crystal; space group; case; functional; remark; surface energy σ [J/m^2]
Sc2InAl2N5; Imm2; (010) surface plane, 4.4 Å thick film; r2SCAN+D3(BJ)-ATM; doubtful: it includes the strain energy of another functional's geometry; 1.26
In2GaTe2Se; I4mm; (100) surface plane, 6.3 Å thick film; SevenNet-0 (machine-learned potential); -; 0.17
ordered PbS0.8Te0.2; Immm; (001) surface plane, 10.6 Å thick film; PET-OMAD-S (machine-learned potential); -; 0.51
TiAgZnIn; P4mm; (110) surface plane, 4.2 Å thick film; r2SCAN+SOC; doubtful: it includes the strain energy of another functional's geometry; 1.16
RuPt4Pd; P4/mmm; (110) surface, 7.7 Å film; MS-B86bl; doubtful: it includes the strain energy of another functional's geometry; 2.25
Sc6As2S; C2/m; (110) surface plane, 14.1 Å thick film; HSE06; doubtful: it includes the strain energy of another functional's geometry; 1.49
K2CuVSe4; Fddd; (100) surface plane, 4.2 Å thick film; r2SCAN+rVV10; doubtful: it includes the strain energy of another functional's geometry; 0.84
MnFeSi; P-62m; (10-10) surface plane, 21.8 Å thick film; PBEsol; -; 2.75
ordered W0.5Mo0.5Si; P4mm; (110) surface plane, 13.4 Å thick film; HSE06; doubtful: it includes the strain energy of another functional's geometry; 2.47
Fe5Co3; I4/mmm; (100) surface plane, 5.9 Å thick film; PET-OMat-S (machine-learned potential); -; 2.43
VCo3; Pm-3m; (311) surface plane, 6.3 Å thick film; MACE-MPA-0 (machine-learned potential); -; 2.92
TaPt; Cmcm; (110) surface plane, 10.8 Å thick film; MACE-MPA-0 (machine-learned potential); -; 2.03
Pd2Ag7; P-31m; (0001) surface, 20.8 Å film; MS1; doubtful: it includes the strain energy of another functional's geometry; 0.88
InAl3P3As; Cm; (010) surface plane, 7.9 Å thick film; r2SCAN; -; 0.88
FePdNi4; C2/m; (100) surface plane, 11.3 Å thick film; PET-OMat-S (machine-learned potential); -; 2.25
Zr6PtPd; I4/mmm; (100) surface plane, 4.7 Å thick film; HSE12s; doubtful: it includes the strain energy of another functional's geometry; 1.57